Computed values

aqueous [YCl(OH)(H2O)6]⁺, dodecahedral, singlet / B3LYP-D4/C-PCM with 12 explicit outer waters (remark: a species may have a lower form) / mean bond length from Y to Cl 2.865 Å / mean bond length from Y to hydroxide 2.254 Å / mean bond length from Y to water 2.446 Å / number of hydrogen bonds donated to the outer waters 9 / number of hydrogen bonds accepted from the outer waters 5